Computed values

| Formula | Space group | System | Functional | Remark | Calculated minimum direct band gap [eV] | measured |
|---|---|---|---|---|---|---|
| spinel Hf₃N₄ | - | - | hybrid DFT (HSE06) | - | 2.108 | Hf3N4 (cubic (c-Hf3N4), I-43d): band gap 1.8 eV |
| cubic BeO | Pm3̄n, no. 223 | at 15 GPa | r²SCAN+D4 | - | 6.047 | BeO (P63mc) at ambient pressure: band gap 10.4 eV |
| BSiPN4 | R3 | +4.5% biaxial strain in the (10-10) plane | DFT (r2SCAN) | - | 4.776 | - |
| Zn4S3Te | R3m | - | vdW-DF3-opt1 | doubtful: the gap is so narrow that the bands may be crossed or inverted | 0.080 | - |